DFT results

| formula | system | functional | remark | result |
|---|---|---|---|---|
| amorphous InGaZnO₄ (a-InGaZnO₄) | Ga atom (bonded to 5 O; to 4 O without the defect; 3.79 Å from the defect) at an O vacancy (charge +2; the missing O was bonded to 1 Ga and 2 Zn; nearest metals Zn at 2.0 Å, Zn at 2.0 Å, Ga at 2.6 Å, Ga at 2.9 Å and In at 3.7 Å) | HSE06 on r2SCAN geometries | such values missed their lab check; a learned potential made the glass; includes a lasting rearrangement of the glass; the sign means little, as η is near 1 | ⁷¹Ga quadrupolar coupling constant C_Q 22.9 MHz |
| formation of tmm* and O* from CH₂C(CH₂)CH₂O* on the (101̄1) surface of ruthenium | tmm: trimethylenemethane | rev-vdW-DF2 | this method missed its lab check | transition-state energy relative to the adsorbed reactant 0.62 eV |